DFT results

Stillinger-Weber (force field) gives tetragonal ordered Hg0.75Zn0.25Te (space group I-42m, #121) an arithmetic mean of the Voigt and Reuss shear moduli of 15.68 GPa, a Hill Young's modulus EH of 42.12 GPa, an elastic constant C11 of 60.61 GPa, an elastic constant C12 of 36.58 GPa, an elastic constant C13 of 36.77 GPa and an elastic constant C33 of 60.60 GPa.